Calculated properties

| crystal | space group | case | method | result | measured |
|---|---|---|---|---|---|
| cubic BSb | F-43m, cubic | - | LDA | ν_VRH 0.178; theoretical Vickers hardness (H_v, empirical model) 13.83 GPa; speed of sound (longitudinal, polycrystalline) 6.062 km/s; polycrystalline transverse sound velocity 3.793 km/s; Debye characteristic temperature from elastic data 481.1 K | - |
| diamond-cubic Ge | Fd-3m, cubic | - | PBEsol | ν_VRH 0.212; theoretical Vickers hardness (H_v, empirical model) 7.249 GPa; speed of sound (longitudinal, polycrystalline) 4.986 km/s; polycrystalline transverse sound velocity 3.015 km/s; Debye characteristic temperature from elastic data 349.7 K | Poisson's ratio 0.278 (diamond cubic, 125 to 375 K), Knoop hardness 800 kgf/mm² (diamond, 298 K), longitudinal speed of sound 5400 m/s (low frequency), transverse speed of sound 3.2 km/s (cubic), Debye temperature 374 K (diamond, 300 K) |
| cubic CsMnF3 | Pm-3m, cubic | fixed CsCdF3 cell | PBE+U | ν_VRH 0.249; speed of sound (longitudinal, polycrystalline) 3.766 km/s; polycrystalline transverse sound velocity 2.178 km/s; Debye characteristic temperature from elastic data 269.8 K | - |
| cubic perovskite GeTiO3 | - | - | WC | ν_VRH 0.305; speed of sound (longitudinal, polycrystalline) 8.006 km/s; polycrystalline transverse sound velocity 4.241 km/s; Debye characteristic temperature from elastic data 627.9 K | - |
| Ga4SbAs3 | P-43m | - | r2SCAN | ν_VRH 0.234; theoretical Vickers hardness (H_v, empirical model) 6.533 GPa; speed of sound (longitudinal, polycrystalline) 4.823 km/s; polycrystalline transverse sound velocity 2.841 km/s; Debye characteristic temperature from elastic data 324.0 K | - |
| rock-salt SnP | Fm-3m, cubic | - | PBEsol | ν_VRH 0.265; speed of sound (longitudinal, polycrystalline) 4.940 km/s; polycrystalline transverse sound velocity 2.794 km/s; Debye characteristic temperature from elastic data 335.3 K | - |
| rock-salt SrO | Fm-3m, cubic | - | r2SCAN+D3(BJ) | ν_VRH 0.237; speed of sound (longitudinal, polycrystalline) 5.949 km/s; polycrystalline transverse sound velocity 3.492 km/s; Debye characteristic temperature from elastic data 447.7 K | Poisson's ratio 0.212 (300 K, Hill average of single-crystal elastic constants), longitudinal speed of sound 5.674 km/s (rock salt, single crystal, 300 K, Hill average from single-crystal constants, ultrasonic pulse), transverse speed of sound 3.49 km/s (240 K, Hill average of single-crystal elastic constants), Debye temperature 438.5 K (rock salt, 296 K, from elastic constants, Hill average of single-crystal elastic constants, ultrasonic pulse) |
| Sc4Al3Ru | Im-3m | - | PBE | ν_VRH 0.249; speed of sound (longitudinal, polycrystalline) 6.450 km/s; polycrystalline transverse sound velocity 3.729 km/s; Debye characteristic temperature from elastic data 465.6 K | - |